Cu2CdSnSe3Te (space group Aem2) by DFT (PBEsol) => energy relative to the Cm ordering 0.860 meV/atom
LuPd<sub>3</sub>Au (space group P-1, No. 2) by r2SCAN-L (remark: doubtful: it includes the strain energy of another functional's geometry) => energy relative to the Cm ordering 11.55 meV/atom
Si<sub>2</sub>SSe<sub>3</sub> (space group C2/m, No. 12), C2/m order with 50% unlike pairs by HSEsol (remark: doubtful: it includes the strain energy of another functional's geometry) => energy relative to the Cm ordering 0.124 meV/atom
HfZrS<sub>2</sub>Se<sub>2</sub> (space group Pm, No. 6) by r2SCAN meta-GGA (remark: doubtful: it includes the strain energy of another functional's geometry) => energy relative to the Cm ordering 0.008 meV/atom